First-principles data

## In2Pt9Hf (P4/mmm)
r2SCAN results
5d orbital population per Hf atom (occupied states): 2.9
mean energy of the filled hafnium 5d states measured from the Fermi level: -3.75 eV
5d orbital population per Pt atom (occupied states): 9.0
mean energy of the filled platinum 5d states measured from the Fermi level: -3.28 eV
5s orbital population per In atom (occupied states): 1.2
mean energy of the filled indium 5s states measured from the Fermi level: -6.27 eV

## EuCo2Ga8 (Pbam)
r2SCAN results
4s orbital population per Ga atom (occupied states): 1.0
mean energy of the filled gallium 4s states measured from the Fermi level: -6.70 eV
4p orbital population per Ga atom (occupied states): 2.0
mean energy of the filled gallium 4p states measured from the Fermi level: -4.11 eV

## TiSe (P2_1/m)
r2SCAN+rVV10 results
3d orbital population per Ti atom (occupied states): 3.0
mean energy of the filled titanium 3d states measured from the Fermi level: -2.48 eV
4p orbital population per Se atom (occupied states): 4.5
mean energy of the filled selenium 4p states measured from the Fermi level: -4.68 eV

## Ce2Br5F2 (Cmmm)
r2SCAN+U results
5d orbital population per Ce atom (occupied states): 1.4
mean energy of the filled cerium 5d states measured from the Fermi level: -2.89 eV
4f orbital population per Ce atom (occupied states): 1.0
mean energy of the filled cerium 4f states measured from the Fermi level: -0.64 eV
4p orbital population per Br atom (occupied states): 5.3
mean energy of the filled bromine 4p states measured from the Fermi level: -1.55 eV

## Al3AuSc3Si2 (P-62m)
r2SCAN results
3d orbital population per Sc atom (occupied states): 2.0
mean energy of the filled scandium 3d states measured from the Fermi level: -2.37 eV
5d orbital population per Au atom (occupied states): 9.5
mean energy of the filled gold 5d states measured from the Fermi level: -6.71 eV
3p orbital population per Al atom (occupied states): 2.4
mean energy of the filled aluminum 3p states measured from the Fermi level: -4.35 eV

## CoAcIO6 (P312)
r2SCAN results
3d orbital population per Co atom (occupied states): 7.2
occupied Co 3d band centre relative to the VBM: -2.05 eV
6d orbital population per Ac atom (occupied states): 0.9
occupied Ac 6d band centre relative to the VBM: -4.78 eV
5f orbital population per Ac atom (occupied states): 0.4
occupied Ac 5f band centre relative to the VBM: -4.16 eV

## SnAl2Ga4 (P-1)
r2SCAN results
5s orbital population per Sn atom (occupied states): 1.5
mean energy of the filled tin 5s states measured from the Fermi level: -6.18 eV
5p orbital population per Sn atom (occupied states): 2.1
mean energy of the filled tin 5p states measured from the Fermi level: -3.43 eV

## Sn4Rh6La (P-6m2)
r2SCAN results
5d orbital population per La atom (occupied states): 2.1
mean energy of the filled lanthanum 5d states measured from the Fermi level: -2.60 eV
4f orbital population per La atom (occupied states): 0.2
mean energy of the filled lanthanum 4f states measured from the Fermi level: -1.66 eV
4d orbital population per Rh atom (occupied states): 8.5
mean energy of the filled rhodium 4d states measured from the Fermi level: -2.23 eV

## Ba3WN4 (Pmn21)
r2SCAN results
5p orbital population per Ba atom (occupied states): 5.9
occupied Ba 5p band centre relative to the VBM: -12.32 eV
5d orbital population per W atom (occupied states): 3.8
occupied W 5d band centre relative to the VBM: -3.24 eV
2p orbital population per N atom (occupied states): 4.4
occupied N 2p band centre relative to the VBM: -1.93 eV

## Rh12Sc4P (Im-3m)
r2SCAN results
3d orbital population per Sc atom (occupied states): 1.8
mean energy of the filled scandium 3d states measured from the Fermi level: -2.42 eV
4d orbital population per Rh atom (occupied states): 8.3
mean energy of the filled rhodium 4d states measured from the Fermi level: -2.66 eV
3p orbital population per P atom (occupied states): 3.2
mean energy of the filled phosphorus 3p states measured from the Fermi level: -6.16 eV

## lammerite-β (Cu3As2O8)
r2SCAN+U results
3d orbital population per Cu atom (occupied states): 9.2
occupied Cu 3d band centre relative to the VBM: -3.11 eV
4s orbital population per As atom (occupied states): 0.5
occupied As 4s band centre relative to the VBM: -8.99 eV
4p orbital population per As atom (occupied states): 1.2
occupied As 4p band centre relative to the VBM: -5.05 eV

## AgIn3 (P4/mmm)
r2SCAN results
4d orbital population per Ag atom (occupied states): 9.8
mean energy of the filled silver 4d states measured from the Fermi level: -5.26 eV
5s orbital population per In atom (occupied states): 1.3
mean energy of the filled indium 5s states measured from the Fermi level: -4.79 eV
5p orbital population per In atom (occupied states): 1.9
mean energy of the filled indium 5p states measured from the Fermi level: -3.61 eV

## BaSrAg4 (Immm)
r2SCAN results
5p orbital population per Ba atom (occupied states): 6.0
mean energy of the filled barium 5p states measured from the Fermi level: -14.12 eV
4d orbital population per Ag atom (occupied states): 9.9
mean energy of the filled silver 4d states measured from the Fermi level: -4.93 eV

## La6IrAg5 (Cmmm)
r2SCAN results
5d orbital population per La atom (occupied states): 2.3
mean energy of the filled lanthanum 5d states measured from the Fermi level: -1.89 eV
4f orbital population per La atom (occupied states): 0.2
mean energy of the filled lanthanum 4f states measured from the Fermi level: -1.72 eV
5d orbital population per Ir atom (occupied states): 8.0
mean energy of the filled iridium 5d states measured from the Fermi level: -2.51 eV

## YAcGeO5 (C2/c)
r2SCAN results
4s orbital population per Ge atom (occupied states): 0.5
occupied Ge 4s band centre relative to the VBM: -6.68 eV
4p orbital population per Ge atom (occupied states): 1.0
occupied Ge 4p band centre relative to the VBM: -3.89 eV
2p orbital population per O atom (occupied states): 4.9
occupied O 2p band centre relative to the VBM: -2.00 eV

## Ta11Ru (Immm)
r2SCAN results
5d orbital population per Ta atom (occupied states): 4.0
mean energy of the filled tantalum 5d states measured from the Fermi level: -1.87 eV
4d orbital population per Ru atom (occupied states): 7.2
mean energy of the filled ruthenium 4d states measured from the Fermi level: -2.78 eV

## PtCoV (Cmcm)
r2SCAN results
3d orbital population per V atom (occupied states): 3.9
mean energy of the filled vanadium 3d states measured from the Fermi level: -2.18 eV
3d orbital population per Co atom (occupied states): 7.7
mean energy of the filled cobalt 3d states measured from the Fermi level: -2.60 eV
5d orbital population per Pt atom (occupied states): 8.9
mean energy of the filled platinum 5d states measured from the Fermi level: -4.17 eV

## NdVO3 (P-1)
r2SCAN+U results
5d orbital population per Nd atom (occupied states): 1.2
occupied Nd 5d band centre relative to the VBM: -4.66 eV
3d orbital population per V atom (occupied states): 3.1
occupied V 3d band centre relative to the VBM: -2.48 eV
2p orbital population per O atom (occupied states): 5.0
occupied O 2p band centre relative to the VBM: -4.16 eV

## Pt3PdSb8 (R-3)
r2SCAN results
4d orbital population per Pd atom (occupied states): 9.2
mean energy of the filled palladium 4d states measured from the Fermi level: -3.84 eV
5d orbital population per Pt atom (occupied states): 8.9
mean energy of the filled platinum 5d states measured from the Fermi level: -3.98 eV
5s orbital population per Sb atom (occupied states): 1.7
mean energy of the filled antimony 5s states measured from the Fermi level: -9.40 eV

## Sc4YSe5 (Immm)
r2SCAN results
4d orbital population per Y atom (occupied states): 2.3
3d orbital population per Sc atom (occupied states): 2.0
mean energy of the filled scandium 3d states measured from the Fermi level: -3.17 eV
4p orbital population per Se atom (occupied states): 4.7
mean energy of the filled selenium 4p states measured from the Fermi level: -5.32 eV

## Ba3AgNbS6 (R-3c)
r2SCAN+rVV10 results
4d orbital population per Ag atom (occupied states): 9.9
occupied Ag 4d band centre relative to the VBM: -2.84 eV
5p orbital population per Ba atom (occupied states): 6.0
occupied Ba 5p band centre relative to the VBM: -12.12 eV
4d orbital population per Nb atom (occupied states): 3.7
3p orbital population per S atom (occupied states): 5.0

## PdRhSb4 (P2_1/c)
r2SCAN results
4d orbital population per Rh atom (occupied states): 8.4
mean energy of the filled rhodium 4d states measured from the Fermi level: -2.52 eV
4d orbital population per Pd atom (occupied states): 9.2
mean energy of the filled palladium 4d states measured from the Fermi level: -3.48 eV
5s orbital population per Sb atom (occupied states): 1.7
mean energy of the filled antimony 5s states measured from the Fermi level: -9.08 eV

## InZn3Ag4Ba2 (P-4m2)
r2SCAN results
5s orbital population per In atom (occupied states): 1.6
mean energy of the filled indium 5s states measured from the Fermi level: -5.33 eV
5p orbital population per In atom (occupied states): 2.9
mean energy of the filled indium 5p states measured from the Fermi level: -2.15 eV

## IrTiSrO6 (P312)
r2SCAN results
3d orbital population per Ti atom (occupied states): 1.9
occupied Ti 3d band centre relative to the VBM: -3.58 eV
5d orbital population per Ir atom (occupied states): 6.0
occupied Ir 5d band centre relative to the VBM: -5.00 eV
2p orbital population per O atom (occupied states): 4.9
occupied O 2p band centre relative to the VBM: -2.90 eV

## SnZnTl2F6 (R-3)
r2SCAN results
6s orbital population per Tl atom (occupied states): 1.9
occupied Tl 6s band centre relative to the VBM: -3.63 eV
6p orbital population per Tl atom (occupied states): 0.5
occupied Tl 6p band centre relative to the VBM: -4.33 eV
3d orbital population per Zn atom (occupied states): 10
occupied Zn 3d band centre relative to the VBM: -4.64 eV

## Rb2BiMoO8P (Ibca)
r2SCAN results
4d orbital population per Mo atom (occupied states): 3.5
occupied Mo 4d band centre relative to the VBM: -3.76 eV
3p orbital population per P atom (occupied states): 1.0
occupied P 3p band centre relative to the VBM: -4.69 eV
2p orbital population per O atom (occupied states): 4.9
occupied O 2p band centre relative to the VBM: -2.27 eV

## C6H18AsO6P3S6 (P-1)
r2SCAN+rVV10 results
4p orbital population per As atom (occupied states): 2.2
occupied As 4p band centre relative to the VBM: -3.46 eV
3p orbital population per P atom (occupied states): 1.4
occupied P 3p band centre relative to the VBM: -5.24 eV
2p orbital population per O atom (occupied states): 4.3
occupied O 2p band centre relative to the VBM: -4.58 eV

## Sn4AlMg3Ba2 (P-4m2)
r2SCAN results
5p orbital population per Sn atom (occupied states): 3.8
mean energy of the filled tin 5p states measured from the Fermi level: -2.36 eV

## Mg10TiSnO20B4 (C2/m)
r2SCAN results
2p orbital population per B atom (occupied states): 1.0
occupied B 2p band centre relative to the VBM: -4.30 eV
2p orbital population per O atom (occupied states): 5.2
occupied O 2p band centre relative to the VBM: -2.19 eV

## Na2K3CsSb2 (P3m1)
r2SCAN+rVV10 results
5p orbital population per Cs atom (occupied states): 6.0
occupied Cs 5p band centre relative to the VBM: -9.44 eV
3p orbital population per K atom (occupied states): 6.0
occupied K 3p band centre relative to the VBM: -14.82 eV
5s orbital population per Sb atom (occupied states): 1.8
occupied Sb 5s band centre relative to the VBM: -7.37 eV

## Ca7SnGe2N2 (Cmmm)
r2SCAN results
4p orbital population per Ge atom (occupied states): 3.5
mean energy of the filled germanium 4p states measured from the Fermi level: -1.97 eV
2p orbital population per N atom (occupied states): 4.9
mean energy of the filled nitrogen 2p states measured from the Fermi level: -1.95 eV

## InRuCoSc (F-43m)
r2SCAN results
3d orbital population per Sc atom (occupied states): 1.8
mean energy of the filled scandium 3d states measured from the Fermi level: -1.87 eV
3d orbital population per Co atom (occupied states): 7.8
mean energy of the filled cobalt 3d states measured from the Fermi level: -1.60 eV
4d orbital population per Ru atom (occupied states): 7.6
mean energy of the filled ruthenium 4d states measured from the Fermi level: -1.54 eV